1T-PtTe$_{2}$ by MS2 -> density of states N(E) averaged over approximately E$_{F}$ ± 0.2 eV 0.395 states/eV per atom, Fermi-surface average of v$_{F}$ 5.799 10⁵ m/s
Hf$_{2}$PtS$_{5}$Se, two-dimensional (2D) nanosheet, +2% in-plane uniaxial strain perpendicular to the shortest lattice vector by PBE -> E(ε) − E(0) 2.212 meV per atom, in-plane uniaxial stress (+ tensile, − compressive) 1.012 N/m